Simulation summary

Compound & Case & Functional & Remark & Isotropic hyperfine constant a of yttrium-89 [MHz] & Anisotropic ⁸⁹Y hyperfine parameter b (A∥ = a + 2b) [MHz] \\
\hline
cubic yttria & substitutional Sn impurity at the Y site (Sn$_{\mathrm{Y}}$), charge -2, spin 1/2, on the Y site with 6 O at a mean 2.28 Å, about C3 symmetry, nucleus: Y with 6 O at 2.25 to 2.32 Å, 5.9 Å from the atom with the most spin, mean of 3 alike & DD-PBE0 on HSE06 geometries & this charge is never the stable one; the isotropic part lacks core polarization & -0.71 & -0.10 \\